Crystal & Space group & Case & Theory & Remark & Result \\
\hline
MgZr2Zn & No. 123 & - & PET-MAD-S 1.6 (machine-learned potential) & - & elastic tensor component C44 60.12 GPa; Voigt-Reuss-Hill Poisson ratio ν_VRH 0.335; longitudinal wave velocity of the polycrystalline aggregate 4.416 km/s; transverse wave speed c_T in a polycrystalline solid 2.201 km/s; Debye temperature from elastic wave velocities 270.3 K \\
Be4CdS5 & No. 119 & - & GGA-PBEsol & - & electron effective mass 0.43 m₀ \\
SrCu2In2 & No. 139 & - & r²SCAN & - & E_f -0.25 eV/atom \\
LuIrCoIn & F-43m & - & SevenNet-l3i5 (machine-learned potential) & without LO-TO splitting & highest phonon wavenumber at q = 0 (without LO–TO splitting) 156 1/cm \\
Rb2AuCl & No. 63 & - & AM05 & - & calculated band-gap energy 0.55 eV \\
MgScAuPt & No. 99 & - & GGA-PBEsol & - & elastic tensor component C13 95.95 GPa; elastic tensor component C33 140.4 GPa; elastic tensor component C44 57.17 GPa; orientationally averaged unscreened plasma frequency 6.420 eV; ab-plane unscreened plasma frequency 6.238 eV; ħω_p,c 6.769 eV \\
MgLa2Y & P4mm & +1.6% biaxial strain in the (001) plane & DFT-LDA & - & DOS within ~0.2 eV of E_F 1.216 states/eV per atom; average v_F 2.908 10⁵ m/s; elastic strain energy 1.158 meV per atom; mean biaxial stress (tension positive) 0.493 GPa \\
Li2GeF6 & No. 162 & using the Li2PbF6 cell parameters & RS-DDH & - & calculated E_g^dir 11.45 eV \\